Computed values

compound	symmetry	method	energy of formation [eV per atom]	observed
BaMn3Co8Sn3Sb2	P4/mmm	DFT (r2SCAN)	-0.19	-
TaFe4Al2	R-3m	DFT (r2SCAN)	-0.21	-
Cu2Te	P-3m1	DFT (r2SCAN)	-0.05	Cu2Te (phase not stated): formation enthalpy -10 kcal/mol (298 K)
Cs18Ti4O17	P-1	DFT (r2SCAN)	-2.12	-
Hf3Sn	P63/mmc	DFT (PBEsol)	-0.29	-
CaPd3	Pm-3m	DFT (r2SCAN)	-0.52	-
ZnSO4	Cmcm	hybrid DFT (HSE06)	-1.50	ZnSO4 (orthorhombic, Pnma): formation enthalpy -982.8 kJ/mol (298 K)
KBiTeO6	P312	DFT (r2SCAN)	-1.21	-
Nb2O5	P4/n	DFT (r2SCAN)	-2.84	Nb2O5 (phase not stated): formation enthalpy -1900 kJ/mol (298 K)
In2Se3	Cmc2_1	DFT (r2SCAN)	-0.69	In2Se3 (hexagonal): formation enthalpy -343 kJ/mol
MgTi3C2N2	I4/mmm	DFT (r2SCAN)	-1.20	-
ZnO	I-43d	hybrid DFT (HSE06)	-1.39	ZnO (P63mc): formation enthalpy -83.17 kcal/mol, or -1.803 eV/atom (powder, 298 K, inactive, BET 0.5 m2/g)